Calculations on Fe3Co4Cu in P4/mmm with PBEsol yield a formation energy of 0.03 eV per atom. Calculations on Ni3Mo in Pm-3m with PBEsol yield a formation energy of 0.08 eV per atom. In experiments on NbCr2 (Fd-3m), the formation enthalpy is -0.0723 eV/atom (298 K). With LDA, we obtain for C15 NbCr2 in Fd-3m a formation energy of -0.03 eV per atom. With MACE-MPA-0 (machine-learned potential), we obtain for RuAlTi in Pmma ((2+2) SL) a formation energy of -0.48 eV per atom. Calculations on Cu3Li in I4/mmm with r2SCAN yield a formation energy of 0.00 eV per atom. With r²SCAN-L, we obtain for W3Ge in Pm-3n (remark: doubtful: it includes the strain energy of another functional's geometry) a formation energy of 0.22 eV per atom. Calculations on Cd4S2SeTe in I-4 with r2SCAN yield a formation energy of -0.71 eV per atom. Calculations on ZrGeO4 in Cmmm with RPA@r²SCAN yield a formation energy of -2.65 eV per atom. With HSE06, we obtain for Cu3CoMg4 in P4/mmm (remark: doubtful: it includes the strain energy of another functional's geometry) a formation energy of -0.07 eV per atom. With r2SCAN, we obtain for Al4RhPd in P4/nmm ((2+2) SL) a formation energy of -0.68 eV per atom. With MACE-MPA-0 (machine-learned potential), we obtain for CoOs3Sc2 in R-3m a formation energy of -0.36 eV per atom. Calculations on BiMnNi6 in Fm-3m ((1+1) SL) with LDA yield a formation energy of 0.12 eV per atom. Calculations on NiY in P6_3/mmc with SevenNet-0 (machine-learned potential) yield a formation energy of -0.39 eV per atom. With r2SCAN, we obtain for NiSiGe in P4/nmm ((1+1) SL) a formation energy of -0.21 eV per atom. With r²SCAN+SOC, we obtain for Pt10SnPb in Pmmm (1 + 1 superlattice) (remark: doubtful: it includes the strain energy of another functional's geometry) a formation energy of -0.09 eV per atom. With LDA, we obtain for BaSrNi2S6 in P-6m2 (1 + 1 superlattice) (remark: doubtful: it includes the strain energy of another functional's geometry) a formation energy of -1.03 eV per atom. Calculations on Nb6GeSb in P-4m2 ((2+2) SL) with PBEsol yield a formation energy of -0.33 eV per atom. With rSCAN, we obtain for Ni2CoMn in P4/mmm (remark: doubtful: it includes the strain energy of another functional's geometry) a formation energy of -0.10 eV per atom. With SevenNet-0+D3(BJ) (machine-learned potential), we obtain for a freestanding sheet of GaTeSiAs a formation energy of -0.07 eV per atom. Calculations on Mn2PdCo in R-3m with PBEsol yield a formation energy of 0.20 eV per atom. With LDA, we obtain for HgGeSe in Pmmn (remark: doubtful: it includes the strain energy of another functional's geometry) a formation energy of -0.08 eV per atom. Calculations on Ag4Pd in Immm with r2SCAN yield a formation energy of -0.05 eV per atom. With rVV10, we obtain for a freestanding sheet of ZnSnS2 a formation energy of -0.51 eV per atom. With rVV10, we obtain for NbTaS4 in P-3m1 ((1+1) SL) a formation energy of -1.14 eV per atom.